Relaxed structures from a DFT study of Hf(cyclo[C(CH2)CHCHCHCH])(CH3O)(MeCp)(CH3) adsorbed on Si-terminated HfSi(210) (axes b < c < a)

They can include metastable forms and reference structures, such as a clean host or a free molecule. Learned potentials proposed many of the starting structures, and made any amorphous part.

A slab (C14H19Hf49OSi48), relaxed in rev-vdW-DF2 with the first 40 atoms held:
131
Lattice="14.6273 0 0 -0.3528 14.6231 0 0 0 25" pbc="T T F"
Si 0.354 1.42 6
Si 6.852 2.216 6
Si 11.236 5.076 6
Si 3.107 5.872 6
Si 7.491 8.732 6
Si 13.99 9.527 6
Si 3.746 12.387 6
Si 10.244 13.183 6
Hf 12.425 0.544 6.156
Hf 2.293 3.295 6.156
Hf 8.68 4.2 6.156
Hf 13.176 6.951 6.156
Hf 4.935 7.856 6.156
Hf 9.431 10.607 6.156
Hf 1.19 11.512 6.156
Hf 5.686 14.262 6.156
Hf 9.094 0.878 6.669
Hf 13.59 3.629 6.669
Hf 5.349 4.534 6.669
Hf 9.845 7.285 6.669
Hf 1.604 8.19 6.669
Hf 6.1 10.94 6.669
Hf 12.486 11.846 6.669
Hf 2.355 14.596 6.669
Si 4.535 1.957 6.825
Si 11.034 2.753 6.825
Si 0.79 5.613 6.825
Si 7.289 6.409 6.825
Si 11.673 9.269 6.825
Si 3.543 10.065 6.825
Si 7.928 12.925 6.825
Si -0.201 13.721 6.825
Si 4.901 0.217 8.543
Si 9.285 3.077 8.543
Si 1.156 3.873 8.543
Si 5.54 6.732 8.543
Si 12.038 7.528 8.543
Si 1.795 10.388 8.543
Si 8.293 11.184 8.543
Si 12.677 14.044 8.543
Hf 0.351 1.291 8.736
Hf 10.114 13.174 8.744
Hf 6.727 2.201 8.766
Hf 11.232 4.942 8.756
Hf 2.976 5.87 8.757
Hf 7.493 8.596 8.766
Hf 13.854 9.522 8.757
Hf 3.733 12.265 8.771
Hf 11.648 1.618 9.234
Hf 3.388 2.558 9.243
Hf 7.925 5.277 9.245
Hf 14.276 6.215 9.244
Hf 4.171 8.934 9.245
Hf 10.532 9.868 9.249
Hf 0.426 12.598 9.239
Hf 6.784 13.521 9.243
Si 5.318 4.449 9.346
Si 6.012 10.902 9.348
Si 12.453 11.76 9.345
Si 9.063 0.779 9.401
Si 13.501 3.597 9.361
Si 9.769 7.246 9.358
Si 1.57 8.108 9.351
Si 2.259 14.583 9.429
Hf 4.829 0.233 11.195
Si 13.846 1.937 11.221
Hf 9.296 2.99 11.186
Hf 1.089 3.908 11.175
Hf 5.566 6.652 11.184
Hf 11.965 7.538 11.191
Hf 1.815 10.312 11.18
Hf 8.203 11.197 11.178
Hf 12.716 13.945 11.165
Si 10.782 12.041 11.308
Si 7.404 1.081 11.374
Si 3.659 4.745 11.365
Si 10.111 5.571 11.366
Si -0.09 8.399 11.352
Si 6.353 9.242 11.375
Si 2.601 12.919 11.385
Hf 6.016 3.339 11.613
Hf 2.276 7 11.621
Hf 8.638 7.91 11.629
Hf 13.137 10.635 11.609
Hf 4.885 11.57 11.619
Hf 12.419 4.263 11.717
Hf 1.406 0.625 11.889
Hf 9.439 14.288 11.879
Si 11.567 1.639 11.956
Si 3.438 2.427 12.039
Si 0.29 12.558 12.037
Si 6.783 13.382 12.046
Si 7.781 5.301 12.052
Si 14.327 6.093 12.059
Si 4.032 8.961 12.064
Si 10.552 9.723 12.064
H 13.325 3.351 13.646
H 11.632 4.146 13.759
H 8.563 2.843 13.89
O 9.875 14.206 13.909
C 0.66 1.057 14.024
H 12.924 13.45 14.083
H 1.414 0.259 14.281
C 12.396 3.487 14.253
H 8.595 12.613 14.326
H 1.115 2.004 14.358
H 10.323 12.319 14.677
C 9.519 13.073 14.712
C 14.089 0.774 14.844
Hf 11.367 1.44 14.82
C 9.098 2.584 14.806
C 12.885 14.254 14.822
H 12.724 4.092 15.118
H 8.331 0.539 15.257
H 10.2 4.467 15.28
C 8.939 1.388 15.553
C 9.941 3.447 15.552
H 9.349 13.378 15.757
C 13.691 1.534 15.991
C 12.092 14.237 16.008
H 14.142 2.477 16.29
H 11.457 13.425 16.344
C 12.744 0.793 16.738
C 9.714 1.5 16.728
C 10.338 2.789 16.74
H 9.791 0.755 17.518
H 12.067 3.851 17.514
H 12.361 1.054 17.718
C 11.116 3.416 17.858
H 10.532 4.232 18.312
H 11.338 2.695 18.656

A slab (C14H19Hf49OSi48), relaxed in rev-vdW-DF2 with the first 40 atoms held:
131
Lattice="14.6273 0 0 -0.3528 14.6231 0 0 0 25" pbc="T T F"
Si 0.354 1.42 6
Si 6.852 2.216 6
Si 11.236 5.076 6
Si 3.107 5.872 6
Si 7.491 8.732 6
Si 13.99 9.527 6
Si 3.746 12.387 6
Si 10.244 13.183 6
Hf 12.425 0.544 6.156
Hf 2.293 3.295 6.156
Hf 8.68 4.2 6.156
Hf 13.176 6.951 6.156
Hf 4.935 7.856 6.156
Hf 9.431 10.607 6.156
Hf 1.19 11.512 6.156
Hf 5.686 14.262 6.156
Hf 9.094 0.878 6.669
Hf 13.59 3.629 6.669
Hf 5.349 4.534 6.669
Hf 9.845 7.285 6.669
Hf 1.604 8.19 6.669
Hf 6.1 10.94 6.669
Hf 12.486 11.846 6.669
Hf 2.355 14.596 6.669
Si 4.535 1.957 6.825
Si 11.034 2.753 6.825
Si 0.79 5.613 6.825
Si 7.289 6.409 6.825
Si 11.673 9.269 6.825
Si 3.543 10.065 6.825
Si 7.928 12.925 6.825
Si -0.201 13.721 6.825
Si 4.901 0.217 8.543
Si 9.285 3.077 8.543
Si 1.156 3.873 8.543
Si 5.54 6.732 8.543
Si 12.038 7.528 8.543
Si 1.795 10.388 8.543
Si 8.293 11.184 8.543
Si 12.677 14.044 8.543
Hf 0.347 1.29 8.746
Hf 6.727 2.204 8.729
Hf 11.234 4.938 8.749
Hf 2.977 5.88 8.745
Hf 7.485 8.602 8.755
Hf 13.864 9.516 8.764
Hf 3.717 12.275 8.788
Hf 10.111 13.176 8.765
Hf 11.662 1.624 9.244
Hf 3.398 2.573 9.208
Hf 7.921 5.275 9.238
Hf 14.273 6.211 9.226
Hf 10.524 9.866 9.242
Hf 0.421 12.591 9.222
Hf 6.78 13.525 9.242
Si 13.507 3.588 9.345
Si 9.758 7.247 9.342
Hf 4.165 8.93 9.252
Si 6.002 10.91 9.347
Si 12.445 11.756 9.347
Si 9.064 0.792 9.35
Si 5.342 4.449 9.367
Si 1.573 8.102 9.403
Si 2.246 14.6 9.485
Hf 4.821 0.23 11.189
Hf 9.312 2.994 11.184
Hf 1.054 3.894 11.17
Si 3.64 4.734 11.185
Hf 5.548 6.638 11.237
Hf 11.953 7.546 11.173
Hf 1.803 10.326 11.185
Hf 8.203 11.198 11.186
Hf 12.689 13.945 11.182
Si 7.402 1.069 11.286
Si 13.834 1.91 11.305
Si 10.098 5.592 11.34
Si 6.333 9.242 11.346
Si -0.086 8.389 11.371
Si 10.778 12.048 11.378
Si 2.598 12.935 11.416
Hf 12.355 4.236 11.601
Hf 8.633 7.91 11.61
Hf 13.138 10.637 11.614
Hf 4.88 11.575 11.628
Hf 9.406 14.299 11.624
Hf 6.003 3.313 11.746
Hf 2.273 6.909 11.813
Si 3.397 2.488 11.949
Si 7.81 5.295 12.03
Si 14.217 6.061 11.986
Si 4.013 8.978 12.043
Si 0.284 12.559 11.994
Si 11.527 1.637 12.063
Si 10.544 9.723 12.062
Si 6.802 13.39 12.057
Hf 1.456 0.663 12.237
H 5.886 1.981 13.539
O 2.353 6.175 13.791
C 5.806 2.992 14.028
Hf 4.098 4.854 13.972
H 6.084 7.404 13.968
H 14.454 2.606 14.348
C 0.306 0.418 14.372
C 0.579 1.819 14.366
H 13.594 14.585 14.364
C 2.579 0.737 14.546
H 6.766 3.177 14.526
C 1.201 14.367 14.491
C 1.975 2.035 14.568
H 1.088 7.627 14.596
H 1.353 13.296 14.59
H 3.64 0.533 14.692
H 0.489 5.946 14.681
C 5.631 6.742 14.709
H 5.057 2.776 14.813
C 1.389 6.579 14.767
C 2.61 3.325 14.973
H 7.189 5.17 14.959
H 1.79 4.03 15.208
H 3.727 7.784 15.188
C 6.223 5.57 15.253
C 4.407 6.96 15.384
H 1.801 6.488 15.781
H 3.106 3.125 15.942
C 5.361 5.045 16.249
C 4.22 5.897 16.302
H 6.406 3.231 16.794
H 3.386 5.767 16.989
C 5.65 3.919 17.192
H 4.746 3.339 17.434
H 6.038 4.321 18.142

A slab (C14H19Hf49OSi48), relaxed in rev-vdW-DF2 with the first 40 atoms held:
131
Lattice="14.6273 0 0 -0.3528 14.6231 0 0 0 25" pbc="T T F"
Si 0.354 1.42 6
Si 6.852 2.216 6
Si 11.236 5.076 6
Si 3.107 5.872 6
Si 7.491 8.732 6
Si 13.99 9.527 6
Si 3.746 12.387 6
Si 10.244 13.183 6
Hf 12.425 0.544 6.156
Hf 2.293 3.295 6.156
Hf 8.68 4.2 6.156
Hf 13.176 6.951 6.156
Hf 4.935 7.856 6.156
Hf 9.431 10.607 6.156
Hf 1.19 11.512 6.156
Hf 5.686 14.262 6.156
Hf 9.094 0.878 6.669
Hf 13.59 3.629 6.669
Hf 5.349 4.534 6.669
Hf 9.845 7.285 6.669
Hf 1.604 8.19 6.669
Hf 6.1 10.94 6.669
Hf 12.486 11.846 6.669
Hf 2.355 14.596 6.669
Si 4.535 1.957 6.825
Si 11.034 2.753 6.825
Si 0.79 5.613 6.825
Si 7.289 6.409 6.825
Si 11.673 9.269 6.825
Si 3.543 10.065 6.825
Si 7.928 12.925 6.825
Si -0.201 13.721 6.825
Si 4.901 0.217 8.543
Si 9.285 3.077 8.543
Si 1.156 3.873 8.543
Si 5.54 6.732 8.543
Si 12.038 7.528 8.543
Si 1.795 10.388 8.543
Si 8.293 11.184 8.543
Si 12.677 14.044 8.543
Hf 6.723 2.222 8.749
Hf 0.342 1.298 8.765
Hf 11.218 4.942 8.757
Hf 2.981 5.858 8.768
Hf 7.49 8.601 8.752
Hf 13.853 9.527 8.759
Hf 3.739 12.255 8.761
Hf 10.107 13.179 8.751
Hf 11.653 1.633 9.25
Hf 3.392 2.553 9.242
Hf 7.915 5.279 9.238
Hf 14.267 6.211 9.233
Hf 4.163 8.934 9.243
Hf 10.53 9.873 9.246
Hf 0.418 12.593 9.248
Hf 6.786 13.5 9.219
Si 9.763 7.255 9.34
Si 1.565 8.103 9.348
Si 12.446 11.767 9.349
Si 2.264 14.556 9.342
Si 9.058 0.788 9.359
Si 13.491 3.61 9.404
Si 5.319 4.45 9.391
Si 6.01 10.894 9.351
Hf 4.793 0.208 11.172
Si 7.359 0.958 11.161
Hf 1.089 3.879 11.192
Hf 5.515 6.673 11.179
Hf 11.952 7.55 11.184
Hf 1.798 10.302 11.187
Hf 8.2 11.195 11.18
Hf 12.695 13.956 11.167
Si 13.852 1.935 11.325
Hf 9.176 2.984 11.291
Si 10.078 5.591 11.333
Si 10.773 12.057 11.342
Si 3.66 4.736 11.386
Si -0.106 8.397 11.361
Si 6.333 9.248 11.358
Si 2.584 12.89 11.362
Hf 1.504 0.607 11.612
Hf 2.259 6.99 11.62
Hf 8.648 7.965 11.597
Hf 13.142 10.657 11.618
Hf 4.859 11.558 11.616
Hf 6.111 3.312 11.709
Hf 9.365 14.283 11.722
Hf 12.329 4.223 11.882
Si 11.501 1.621 11.995
Si 7.759 5.467 11.953
Si 14.313 6.073 12.012
Si 3.434 2.417 12.06
Si 4.011 8.957 12.066
Si 10.567 9.741 12.073
Si 0.266 12.618 12.069
Si 6.764 13.347 12.052
C 7.545 2.799 13.523
H 9.031 0.311 13.73
H 7.069 1.814 13.685
H 10.307 14.028 13.734
H 6.766 3.588 13.776
H 13.888 0.708 14.024
O 12.102 4.082 13.957
C 9.997 0.131 14.27
H 9.518 4.967 14.25
H 12.037 13.021 14.434
H 13.342 5.666 14.499
C 8.562 2.975 14.589
Hf 11.073 2.164 14.816
C 12.421 5.169 14.838
H 11.607 5.915 14.838
C 13.353 1.003 14.926
C 9.373 4.105 14.897
H 14.067 3.089 15.245
H 9.306 14.182 15.153
C 11.992 13.306 15.497
C 13.467 2.252 15.589
C 12.507 0.155 15.695
C 8.672 2.08 15.708
H 8.13 1.143 15.802
H 12.574 4.804 15.864
H 11.054 12.924 15.923
H 12.823 12.784 15.999
C 9.946 3.918 16.179
C 12.637 2.218 16.732
C 9.489 2.669 16.688
H 10.563 4.634 16.712
C 12.029 0.925 16.785
H 12.509 3.012 17.463
H 11.367 0.557 17.567
H 9.71 2.259 17.669

A slab (C14H19Hf49OSi48), relaxed in rev-vdW-DF2 with the first 40 atoms held:
131
Lattice="14.6273 0 0 -0.3528 14.6231 0 0 0 25" pbc="T T F"
Si 0.354 1.42 6
Si 6.852 2.216 6
Si 11.236 5.076 6
Si 3.107 5.872 6
Si 7.491 8.732 6
Si 13.99 9.527 6
Si 3.746 12.387 6
Si 10.244 13.183 6
Hf 12.425 0.544 6.156
Hf 2.293 3.295 6.156
Hf 8.68 4.2 6.156
Hf 13.176 6.951 6.156
Hf 4.935 7.856 6.156
Hf 9.431 10.607 6.156
Hf 1.19 11.512 6.156
Hf 5.686 14.262 6.156
Hf 9.094 0.878 6.669
Hf 13.59 3.629 6.669
Hf 5.349 4.534 6.669
Hf 9.845 7.285 6.669
Hf 1.604 8.19 6.669
Hf 6.1 10.94 6.669
Hf 12.486 11.846 6.669
Hf 2.355 14.596 6.669
Si 4.535 1.957 6.825
Si 11.034 2.753 6.825
Si 0.79 5.613 6.825
Si 7.289 6.409 6.825
Si 11.673 9.269 6.825
Si 3.543 10.065 6.825
Si 7.928 12.925 6.825
Si -0.201 13.721 6.825
Si 4.901 0.217 8.543
Si 9.285 3.077 8.543
Si 1.156 3.873 8.543
Si 5.54 6.732 8.543
Si 12.038 7.528 8.543
Si 1.795 10.388 8.543
Si 8.293 11.184 8.543
Si 12.677 14.044 8.543
Hf 6.724 2.222 8.749
Hf 0.342 1.299 8.764
Hf 11.218 4.942 8.757
Hf 2.981 5.859 8.768
Hf 7.489 8.601 8.752
Hf 13.853 9.528 8.76
Hf 3.739 12.255 8.761
Hf 10.107 13.179 8.752
Hf 11.653 1.633 9.249
Hf 3.392 2.553 9.241
Hf 7.915 5.279 9.238
Hf 14.267 6.212 9.234
Hf 4.163 8.934 9.243
Hf 10.53 9.873 9.246
Hf 0.418 12.593 9.248
Hf 6.786 13.5 9.219
Si 9.763 7.255 9.34
Si 1.565 8.104 9.348
Si 12.446 11.767 9.35
Si 2.264 14.556 9.343
Si 9.059 0.787 9.361
Si 13.491 3.611 9.404
Si 5.318 4.45 9.39
Si 6.01 10.894 9.351
Hf 4.793 0.208 11.172
Si 7.36 0.956 11.161
Hf 1.089 3.88 11.192
Hf 5.515 6.672 11.179
Hf 11.952 7.55 11.184
Hf 1.797 10.303 11.187
Hf 8.2 11.194 11.18
Hf 12.694 13.957 11.166
Si 13.851 1.935 11.318
Hf 9.174 2.983 11.295
Si 10.079 5.59 11.333
Si 10.773 12.057 11.342
Si 3.659 4.736 11.386
Si -0.107 8.398 11.361
Si 6.333 9.248 11.358
Si 2.583 12.891 11.363
Hf 1.503 0.607 11.612
Hf 2.259 6.99 11.62
Hf 8.647 7.965 11.597
Hf 13.141 10.658 11.62
Hf 4.859 11.558 11.616
Hf 6.108 3.312 11.705
Hf 9.369 14.284 11.729
Hf 12.331 4.223 11.883
Si 11.5 1.623 11.995
Si 7.758 5.466 11.952
Si 14.313 6.074 12.013
Si 3.433 2.417 12.06
Si 4.01 8.957 12.066
Si 10.566 9.74 12.072
Si 0.265 12.62 12.07
Si 6.765 13.347 12.053
C 7.545 2.793 13.512
H 7.069 1.808 13.676
H 10.34 14.001 13.734
H 9.038 0.232 13.767
H 6.77 3.584 13.77
H 13.899 0.871 13.974
O 12.113 4.078 13.96
H 9.512 4.965 14.237
C 10.026 0.095 14.28
H 13.355 5.656 14.515
C 8.569 2.965 14.571
Hf 11.089 2.157 14.811
C 12.423 5.168 14.839
H 11.615 5.92 14.82
C 13.366 1.08 14.899
C 9.372 4.101 14.882
H 9.377 14.143 15.176
H 11.924 13.791 15.279
H 14.041 3.144 15.401
C 12.507 0.186 15.587
C 8.686 2.067 15.686
C 13.451 2.271 15.663
H 8.147 1.128 15.779
H 12.553 4.808 15.871
C 9.948 3.913 16.161
C 9.501 2.66 16.666
H 10.561 4.63 16.697
C 12.039 0.815 16.768
C 12.623 2.12 16.801
H 9.942 14.347 17.473
H 9.716 2.252 17.648
H 12.483 2.849 17.597
C 11.239 0.15 17.847
H 11.463 13.943 18.284
H 11.003 0.845 18.663
